Calculations on the etch step (*O)3SiF + ClF3(g) → (*O)2SiF2 + *OClF2 (ClF3 breaking the Si-O back bond) on a-SiO<sub>2</sub> with 4.1 F atoms/nm² (attack on the 1.64 Å bond of the Si with pre-reaction bonds to F (1.56 Å) and O (1.61, 1.62, 1.64 Å), in a cell of 1.45 nm²) with r2SCAN+rVV10 (remark: one edge is a state of the slab's back; one patch of a glass that a learned potential made; one site of one small amorphous model; the surface is metastable, as it has a lower form) yield a calculated energy gap E<sub>g</sub> of the thin slab with its surface states prior to the reaction of 6.49 eV, a calculated band gap of the thin slab at the transition state, including surface states of 3.23 eV and a calculated electronic band gap of the product-adsorbed thin slab, with surface states included of 3.13 eV.